GGA-PBEsol predicts that SnSeO4 [C2/c] has a theoretical energy band gap of 2.60 eV.
AM05 gives rock-salt AgBr [Fm-3m] (+1% biaxial strain in the (111) plane) a theoretical energy band gap of 0.86 eV. As measured, unstrained AgBr (Fm-3m) has a band gap of 2.71 eV (single crystal, indirect, cryogenic temperature).
GGA-PBE gives Hf5SnN6 [C2/m] a theoretical energy band gap of 0.00 eV.
r²SCAN predicts that NbCrN2 [Pmm2] (-1.2% [001] uniaxial strain) has a theoretical energy band gap of 0.00 eV.
HSE06@PBE predicts that Ba3SrTaNbS9 [P3m1] has a theoretical energy band gap of 1.48 eV.
GW (G0W0 from PBEsol) gives PbSiC2 [P3m1] (using the SnSiC2 cell parameters) a theoretical energy band gap of 1.59 eV.
GGA-PBE predicts that cubic K2SnBr6 has a theoretical energy band gap of 0.97 eV.
TPSS gives an atomically thin sheet of Sb6STe8 (+2.4% in-plane biaxial strain) a theoretical energy band gap of 0.44 eV.
GGA-PBEsol predicts that TiTaNbN3 [P3m1] (10 GPa) has a theoretical energy band gap of 0.00 eV.
B3LYP gives I-AuBr a theoretical energy band gap of 3.04 eV.
GGA-PBEsol gives Pt2NCl [P-4m2] ((001) in-plane biaxial strain of +0.8%) a theoretical energy band gap of 0.00 eV.
GGA-PBE predicts that ZnSnO3 [C2/m] (+2.4% [010] uniaxial strain) has a theoretical energy band gap of 0.69 eV. In experiments on ZnSnO3 (phase not stated), the band gap is 3.5 eV (1e+20 carriers per cm³).
HSE gives LaGeAlTiO6 [F-43m] (using the LaSnAlTiO6 cell parameters) a theoretical energy band gap of 3.98 eV.
mBJ gives BaSrTi2O6 [Fm-3m] (+1.5% uniaxial strain along [111]) a theoretical energy band gap of 2.73 eV. Measurements on Ba0.5Sr0.5TiO3 (alloy, Pm-3m) find an optical gap of 3.2 eV (film, spin-coated at 8000 rpm on Si, annealed at 850 C, Tauc plot from reflectance).
SCAN gives Sn4Ge2Se3Te3 [P2/m] (at 8 GPa) a theoretical energy band gap of 0.00 eV.
WC gives SrTiO3 [Amm2] a theoretical energy band gap of 1.82 eV. As measured, SrTiO3 (Pm-3m) has a band gap of 3.2 eV (298 K).
r²SCAN+D3(BJ) gives Sb2SSeTe [R3m] ((0001) in-plane biaxial strain of -0.75%) a theoretical energy band gap of 0.64 eV.
GGA-PBEsol gives RhCuAl4 [P4/mmm] (9 GPa) a theoretical energy band gap of 0.00 eV.
HSE06@PBE predicts that a sheet of PbBr2 has a theoretical energy band gap of 3.56 eV.
GFN1-xTB (tight binding) gives an atomically thin sheet of MoSe2 (+1.5% in-plane biaxial strain) a theoretical energy band gap of 1.09 eV.
GGA-PBEsol predicts that Ge2HfTiO8 [Immm] has a theoretical energy band gap of 1.46 eV.
mBJ predicts that LaLuAl2O6 [P-3m1] has a theoretical energy band gap of 4.53 eV.
WC predicts that willemite-II Si3N4 [I-43d] (at 16 GPa) has a theoretical energy band gap of 3.93 eV. Experimentally, Si3N4 (amorphous) at ambient pressure has a band gap of 5.0 eV (298 K).
PBE+D3(BJ) predicts that ZrMo3Se3Te5 [Pm] ((001) in-plane biaxial strain of +2.25%) has a theoretical energy band gap of 0.00 eV.
mBJ gives Ga2Al4As3Sb3 [Cm] ((100) in-plane biaxial strain of +1.5%) a theoretical energy band gap of 1.04 eV.
GW (G0W0 from PBE) predicts that ordered Sc0.5Al0.5N [P3m1] (5 GPa) has a theoretical energy band gap of 4.45 eV.
GLLB-SC gives an atomically thin sheet of GeBiInTe4 (-1% in-plane biaxial strain) a theoretical energy band gap of 0.80 eV.
HSE06@PBE gives KTlAl2F8 [Cmmm] a theoretical energy band gap of 6.34 eV.
PBE+D3(BJ) predicts that Zn2SeTe [Cm] has a theoretical energy band gap of 0.93 eV. Experimentally, ZnSe0.5Te0.5 (alloy, F-43m) has a band gap of 2.12 eV.
GGA-PBE predicts that 2H-SiC ((0001) in-plane biaxial strain of -0.5%) has a theoretical energy band gap of 2.24 eV. In the lab, unstrained SiC (2H, P63mc) shows a band gap of 3.2 eV.
WC predicts that L12 VPt3 (-1.5% biaxial (111) strain at constant perpendicular cell length) has a theoretical energy band gap of 0.00 eV.
HSE06@PBE gives wurtzite ZnS ((10-10) in-plane biaxial strain of +0.75%) a theoretical energy band gap of 3.36 eV. When unstrained ZnS (2H, P63mc) is measured, the band gap is 3.91 eV (2 K, gap at Gamma).